Calculated properties

| Crystal | Symmetry | Theory | Result |
|---|---|---|---|
| RbAuC8 | P3m1 | r2SCAN+rVV10 | density ρ 3.91 g/cm^3; ΔE vs. competing phases 106 meV atom⁻¹; E_coh 6.59 eV/atom; density of states at the Fermi energy 0.01 per eV per atom |
| TiCu4Be | P6_3mc | DFT-r2SCAN | density ρ 7.33 g/cm^3; ΔE vs. competing phases 38 meV atom⁻¹; E_coh 4.10 eV/atom; density of states at the Fermi energy 0.34 per eV per atom |
| SICl3 | I-43m | r2SCAN+D4 | density ρ 2.67 g/cm^3; ΔE vs. competing phases 141 meV atom⁻¹ |
| CdPtCl6 | R3 | r2SCAN+rVV10 | density ρ 4.38 g/cm^3; E_coh 2.90 eV/atom |